First-principles data

Calculations on the Zr$_5$Ru$_4$Ni (110) surface (space group P4/mmm) (4.5 Å thin film) with LDA (remark: doubtful) yield a near-Fermi-level density of states (DOS, window half-width ≈ 0.2 eV) of 0.654 states/eV per atom.

Calculations on ordered Mg$_{0.25}$Zn$_{0.25}$Cd$_{0.25}$Hg$_{0.25}$Te (space group I$\bar{4}$) with SCAN+rVV10 yield a m$_e$* of 0.09 m_0.

Calculations on a neutral Se-on-S antisite defect (Se$_\text{S}$) (site 2 of 9) in ordered Sn$_{0.8}$Ge$_{0.2}$S$_{0.9}$Se$_{0.1}$ (space group P1) (40-atom simulation cell, with respect to the elemental phases) with LDA (remark: doubtful: it includes the strain energy of another functional's geometry) yield an energy of formation of 0.2 eV.

With r2SCAN, we obtain for the Ba$_2$TiMnSe$_6$ (10$\bar{1}$0) surface (space group P$\bar{3}$m1) (12.0 Å thin film) (remark: not the ground state) a near-Fermi-level density of states (DOS, window half-width ≈ 0.2 eV) of 0.242 states/eV per atom, a near-E$_F$ spin polarization of 4.89 % and a largest atomic spin magnetic moment of 3.084 μ_B.

With r2SCAN+D3(BJ), we obtain for a freestanding sheet of ordered Hf$_{0.8}$Zr$_{0.2}$S$_{1.6}$Te$_{0.4}$ (space group C2/m) (number of layers: 1) an electron affinity χ of 5.0 eV.

Calculations on the neutral C vacancy (V$_\text{C}$) (next to 3 Sc and 3 Y) in YSc$_3$C$_2$S$_2$ (space group P3m1) (32-atom simulation cell, with respect to the elemental phases) with HSE06 (remark: doubtful: it includes the strain energy of another functional's geometry) yield an energy of formation of 1.6 eV.

With HSE06, we obtain for the La$_2$ZnIn (110) surface (space group P4/mmm) (8.0 Å thin film) a calculated VBM–CBM gap of 0.0 eV.

With r2SCAN, we obtain for Be substituting for Ga in wurtzite GaN (space group P63mc) (1 in 18) a substitution energy of 1.2 eV.

With vdW-DF, we obtain for the (10-10) surface of ZrPdSn (space group P63/mmc) (12.1 Å film) a near-Fermi-level density of states (DOS, window half-width ≈ 0.2 eV) of 0.765 states/eV per atom.

With PBEsol, we obtain for Pd$_2$AuSi$_4$ (space group R$\bar{3}$m) (remark: without LO-TO splitting) a highest optical phonon frequency at Γ of 328 cm^-1.

Calculations on the neutral Al vacancy (V$_\text{Al}$) in Ta$_2$PdAl$_3$ (space group P6$_3$/mmc) (36-atom simulation cell, with respect to the elemental phases) with PBEsol yield an energy of formation of 2.8 eV.

Calculations on CrNi$_5$ (space group P$\bar{6}$2m) with SevenNet-l3i5 (machine-learned potential) yield an enthalpy of formation of -0.1 eV atom⁻¹.

With r2SCAN+D3(BJ), we obtain for a Co-on-Ni substitution (Co$_\text{Ni}$) in O1-NiO$_2$ (1 of 9 replaced) a substitution energy of -0.4 eV.

Calculations on the HfPtSi (010) surface (space group P2$_1$/m) (3.9 Å thin film) with rev-vdW-DF2 yield a workfunction of 4.7 eV.

Calculations on a neutral W vacancy (site 3 of 4) in W7MoN8 (space group P2) (32-atom cell) with r2SCAN yield a near-Fermi-level density of states (DOS, window half-width ≈ 0.4 eV) of 0.427 states/eV per atom.

Calculations on Cs$_2$K$_3$CuBi$_2$ (space group R3m) with PBEsol yield an enthalpy of formation of -0.3 eV atom⁻¹.

With PBEsol, we obtain for a neutral Ir vacancy in IrNiGe2Si2 (space group R-3m) (24-atom cell, from the pure elements) an energy of formation of 1.7 eV.

With r2SCAN, we obtain for the Rb$_2$SbF$_5$ (001) surface (space group Cmcm) (10.2 Å thin film) an electron affinity χ of 1.5 eV.

Calculations on Pd$_{15}$WAl$_{32}$ (space group Im$\bar{3}$m) with r2SCAN yield a cell length a of 11.83 Å.

With r2SCAN, we obtain for the CaZn$_2$Si$_2$ (100) surface (space group I4/mmm) (8.3 Å thin film) a γ$_{surf}$ of 0.9 J m⁻².

Calculations on a Li-on-Ni substitution (Li$_\text{Ni}$) (next to 4 Ni and 8 Pt) in CrPt$_4$Ni$_3$ (space group C2/m) (1 of 12 replaced) with r2SCAN+rVV10 yield a near-Fermi-level density of states (DOS, window half-width ≈ 0.4 eV) of 0.895 states/eV per atom, a near-E$_F$ spin polarization of -21.09 %, a net spin magnetic moment per cell of 24.23 μ_B and a largest atomic spin magnetic moment of 2.875 μ_B.

Calculations on Zn$_2$NBr (space group Pna2$_1$) with r2SCAN yield an enthalpy of formation of -0.6 eV atom⁻¹.

Calculations on the In$_3$Te (110) surface (space group P4/mmm) (5.6 Å thin film) with HSE06 yield a workfunction of 4.0 eV.

With r2SCAN+SOC, we obtain for a Mo-on-Sb substitution (Mo$_\text{Sb}$) in Zr$_5$Sb$_3$S (space group P6$_3$/mcm) (1 of 12 replaced) a near-Fermi-level density of states (DOS, window half-width ≈ 0.4 eV) of 0.564 states/eV per atom.

Calculations on Sc$_6$RuP$_2$ (space group P31m) with r2SCAN yield a cell length a of 7.194 Å and a length of lattice vector c of 3.862 Å.

Calculations on the Sc$_2$SnO$_2$ (100) surface (space group I4/mmm) (3.6 Å thin film) with PBEsol yield a workfunction of 4.6 eV.

With r2SCAN, we obtain for Ta$_5$Ti$_3$Si$_8$ (space group Cm) a near-Fermi-level density of states (DOS, window half-width ≈ 0.4 eV) of 0.479 states/eV per atom and a formation energy referenced to the Pnma phases of TiSi and TaSi of -21.48 meV per atom.

With r2SCAN+D3(BJ)-ATM, we obtain for a Cd-on-In substitution (Cd$_\text{In}$) in Ti$_4$InN$_2$S (space group P$\bar{6}$m2) (1 of 4 replaced) a substitution energy of 0.3 eV.

With HSE06, we obtain for As substituting for Ge (site 1 of 3) in Sr2PdNi3Ge4 (space group C222) (1 in 12) a near-Fermi-level density of states (DOS, window half-width ≈ 0.4 eV) of 0.398 states/eV per atom.

With SevenNet-l3i5 (machine-learned potential), we obtain for V$_{11}$Mo (space group Immm) a Hill-averaged shear modulus G$_H$ of 48.29 GPa, a Hill-averaged Young's modulus of 133.2 GPa, a Poisson's ratio (Voigt–Reuss–Hill average) of 0.379, a longitudinal sound velocity v$_l$ (polycrystalline) of 6.103 km/s, a transverse acoustic velocity v$_T$ in polycrystalline form of 2.693 km/s and a θ$_D$ from elastic constants of 378.8 K.

Calculations on a C-on-N substitution (C$_\text{N}$) in marcasite-type RuN$_2$ (x_C = 25%) with N12 yield a near-Fermi-level density of states (DOS, window half-width ≈ 0.4 eV) of 0.423 states/eV per atom.

With LDA, we obtain for the HgCd$_2$ (001) surface (space group I4/mmm) (8.7 Å thin film) (remark: doubtful) a near-Fermi-level density of states (DOS, window half-width ≈ 0.2 eV) of 0.320 states/eV per atom.